HfZr$_3$O$_8$ (space group P1, triclinic), -1.5% isotropic strain within the (001) plane
functional: MACE-MPA-0+D3(BJ) (machine-learned potential)
average volume per atom: 11.8 Å3/atom

RbAgGeF$_6$ (space group P3m1, trigonal), +1.6% axial strain in the [0001] direction
functional: LDA
remark: doubtful: it relaxed to a cell whose proportions differ from the given one's by over 8%
average volume per atom: 13.2 Å3/atom